DFT results

Task: estimate the r²SCAN result for MgTiNi in P4/nmm (temperature: 300).
Answer: proportion of heat-carrying phonon scattering due to four-phonon interactions in an r2SCAN BTE calculation at 300 K 7.0 % and phonon mean free path at which the normalized cumulative κL reaches 0.5 (BTE with r2SCAN, T = 300 K) 7.2 nm